DFT results

Task: estimate the r2SCAN result for Co at the Ir(111)/TiN(001) coincidence interface (A = 1.02 nm² per solute, coincidence lattice of 16:11 surface meshes, azimuthal rotation 4.3°, TiN strained by 3.6% and 0.3%) (remark: not checked against measurements; an idealized interface, with no sites tried inside the TiN).
Answer: free-surface segregation energy from a substitutional site in bulk Ir (negative if bound) (solute on the Ir fracture surface) -0.28 eV